Calculated properties

r2SCAN meta-GGA gives InTi3N2 (space group P63/mmc) a magnetic moment per atom of 0.00 Bohr magnetons per atom. r2SCAN meta-GGA predicts that RuBi₃Ag₂₀F₃₂ (space group I-42m, tetragonal) (remark: the magnetic order is undecided) has a magnetic moment per atom of 0.05 Bohr magnetons per atom. r2SCAN meta-GGA gives NaCa11Mg32Rh16 (space group P4mm) a magnetic moment per atom of 0.00 Bohr magnetons per atom. r2SCAN+rVV10 gives CsSb (space group P2₁2₁2₁, orthorhombic) a magnetic moment per atom of 0.00 Bohr magnetons per atom. DFT (PBEsol) predicts that Pt₃Mo (space group C2/m, monoclinic) has a magnetic moment per atom of 0.00 Bohr magnetons per atom. r2SCAN meta-GGA gives YGe₃ (space group R-3m, rhombohedral) a magnetic moment per atom of 0.00 Bohr magnetons per atom. r2SCAN meta-GGA gives padmaite (PdBiSe) a magnetic moment per atom of 0.00 Bohr magnetons per atom. r2SCAN+U predicts that Ba₇LaCu₄CO₃₂As₇ (space group Pm, monoclinic) has a magnetic moment per atom of 0.00 Bohr magnetons per atom. r2SCAN meta-GGA gives Cr₁₀FeMnN₁₂ (space group P4mm, tetragonal) a magnetic moment per atom of 0.00 Bohr magnetons per atom. r2SCAN+rVV10 predicts that Ti₃Mg₅Li₂O₅N₃F₂ (space group P4/mmm, tetragonal) has a magnetic moment per atom of 0.00 Bohr magnetons per atom. r2SCAN meta-GGA predicts that ZnRu₂Ta (space group Fm-3m, cubic) has a magnetic moment per atom of 0.00 Bohr magnetons per atom. r2SCAN meta-GGA predicts that V₈HfLu₇O₂₄ (space group Pm, monoclinic) (remark: the magnetic order is undecided) has a magnetic moment per atom of 0.01 Bohr magnetons per atom. r2SCAN meta-GGA gives VGaO₄ (space group C222₁, orthorhombic) a magnetic moment per atom of 0.00 Bohr magnetons per atom. r2SCAN meta-GGA predicts that N₃H₁₂RbSn₄Cl₁₂ (space group P1, triclinic) has a magnetic moment per atom of 0.00 Bohr magnetons per atom. r2SCAN meta-GGA predicts that Zn₆Ba₅Li₅K₇GeF₃₆ (space group Cm, monoclinic) has a magnetic moment per atom of 0.00 Bohr magnetons per atom. r2SCAN meta-GGA gives Sc14Hf3Zn31 (space group P3m1) (remark: the magnetic order is undecided) a magnetic moment per atom of 0.03 Bohr magnetons per atom.